Calculated properties

monoclinic WTi2CaO8 (C2/m); r²SCAN; bulk modulus K: 91 GPa
tetragonal Cs4HSeBr (I4mm); r2SCAN+rVV10 shifted to the HSE06 gap; long-wavelength limit of the optical refractive index n_∞: 1.83; high-frequency relative permittivity: 3.34; refractive index at a wavelength of 589 nm: 1.90; static electronic birefringence: 0.004; birefringence (λ = 589 nm): 0.009; Abbe number (ν_d): 13
hexagonal GaY6As2 (P-62m); r2SCAN+rVV10; magnetic moment per atom: 0.67 μ_B/atom
cubic GaIrRhMn (F-43m); r²SCAN; rigidity modulus: 88.5 GPa; E-modulus: 234 GPa; ν: 0.32; mass density: 12.7 g/cm3; K: 218 GPa; universal anisotropy factor A_U: 1.1
orthorhombic Sn2CaS5 (Pmmn); r2SCAN+rVV10 shifted to the HSE06 gap; refractive index along the a axis at 589 nm: 2.43; refractive index n_b at 589 nm: 2.50; refractive index at 589 nm for light polarized along c: 2.56
orthorhombic GeTe3 (Pmm2); HSE06; computed E_g (with SOC): 0.00 eV
triclinic C7H11NNiO8 (P-1); r2SCAN+U+rVV10 shifted to the HSE06 gap; n (λ = 589 nm, E at 45° to c): 1.48; n (λ = 589 nm, E at 39° to b): 1.82; n(589 nm) at 38° from the a axis: 1.84
tetragonal NbFr2Br5Cl (I4mm); r2SCAN+rVV10; formation energy: -1.64 eV per atom
orthorhombic Al2TaSc (Pmmm); r²SCAN; unscreened Drude plasma energy: 4.13 eV; lowest principal unscreened plasma frequency: 3.99 eV; ħω of the lowest plasmon: 16.67 eV; solar-weighted absorptance of an optically thick sample: 43 %; daylight transmittance of a 10 nm film: 26 %; spectral width of the hyperbolic regime: 0.00 eV
monoclinic Al2Au4La3 (C2/m); r²SCAN; D(E_F) with spin-orbit interaction: 0.74 per eV per atom
Sr2La2Cu3FeO10 (Pbam); r2SCAN+U; stiffness matrix element C11: 195 GPa; stiffness matrix element C12: 118 GPa; stiffness matrix element C13: 100 GPa; stiffness matrix element C22: 197 GPa; stiffness matrix element C23: 101 GPa; stiffness matrix element C33: 298 GPa
hexagonal AlBa3N3 (P6_3/m); r2SCAN shifted to the HSE06 gap; long-wavelength limit of the optical refractive index n_∞: 2.47; high-frequency relative permittivity: 6.12; refractive index at a wavelength of 589 nm: 2.85; static electronic birefringence: 0.318; birefringence (λ = 589 nm): 0.590; energy at which direct absorption first reaches 1 per micrometre: 1.60 eV
orthorhombic NiCa3 (Cmcm); r2SCAN+rVV10; zz component of the Ni electric-field-gradient tensor in its principal axis system: -1.55 ×10²¹ V/m²; asymmetry parameter of the electric field gradient at Ni: 0.83; magnitude of C_Q(Ni): 6.08 MHz; maximum nickel nuclear quadrupole resonance (NQR) frequency: 3.37 MHz
orthorhombic Al3PdMg (Pnma); r²SCAN; nearest-neighbour Pd–Al distance: 2.49 Å; nearest-neighbour Mg–Pd distance: 2.79 Å
tetragonal TiErGe (P4/nmm); r²SCAN; rigidity modulus: 61.9 GPa; E-modulus: 153 GPa; ν: 0.24; mass density: 7.77 g/cm3; K: 96.2 GPa; universal anisotropy factor A_U: 0.67
monoclinic Au2Pd5Mg2 (C2/m); r²SCAN; Fermi-level DOS projected onto Pd 4d orbitals (per eV per Pd atom): 0.42; Fermi-level DOS projected onto Au 5d orbitals (per eV per Au atom): 0.087